Task: estimate the r2SCAN with HSE06 band edges result for Li on Ca's site in Ca5ZnO6 (C2/m) (site 4g at 0 0.34 0).
Answer: unpaired electrons (charge +1) 0.00, unpaired electrons (charge 0) 1 and unpaired electrons (charge -1) 0.00

Q: What does r2SCAN with HSE06 band edges give for the Cu self-interstitial in copper niobium oxide CuNb₁₃O₃₃ (C2/m) (remark: further charges may be stable; By its imaginary polar vibration the perfect crystal would distort at 0 K, and these numbers are for the undistorted form)?
A: The unpaired electrons (charge +3) is 0.00, the unpaired electrons (charge +2) is 1 and the unpaired electrons (charge +1) is 0.00.